Simulation summary

- BaSrTi2O6 (Pm), +3% uniaxial strain along [100]: DFT-PBE atomic volume 13.0 A^3/atom
- ordered Zr₀.₅Ti₀.₅Ge (Amm2), -2% biaxial strain in the (001) plane: DFT (LDA) computed bandgap 0.00 eV
- ordered Sc₀.₇₅Ga₀.₂₅N (R3̄m): PET-OMat-S+D3(BJ) (machine-learned potential) atomic volume 10.8 A^3/atom
- HfTiSi2 (Cmmm): DFT-PBE (remark: doubtful) mean Fermi speed 3.777 10⁵ m/s